Simulation summary

[ωB97X-D3(BJ)] oxidative addition reaction CoCl2 + SiH2Cl2 → Co(SiH2Cl)Cl3 in the gas phase: q_Hirshfeld(Co) in the first reactant = 0.44 e, length of the reacting Si–Cl bond in the second reactant = 2.04 angstrom, MBO of the reacting Si–Cl bond in reactant 2 = 1.18, net atomic charge of Si in the second reactant from Hirshfeld analysis = 0.35 e